Au3In3Ni4 in P2/m by BLYP -> density of states N(E) averaged over approximately EF ± 0.2 eV 0.617 states/eV per atom
hexagonal B2Nb by rSCAN -> density of states N(E) averaged over approximately EF ± 0.2 eV 0.327 states/eV per atom, mean Fermi speed 8.520 10⁵ m/s
La6InPb2 in P-62m by DFT (r2SCAN) -> density of states N(E) averaged over approximately EF ± 0.2 eV 1.341 states/eV per atom
Ir3MnPd in Imm2, keeping the MnCo3Pd lattice by DFT (LDA) -> density of states N(E) averaged over approximately EF ± 0.2 eV 0.885 states/eV per atom